SbNbC2 (P63mc) / LDA (remark: doubtful: it relaxed to a cell whose proportions differ from the given one's by over 8%) / mean atomic volume: 17.4 Å^3/atom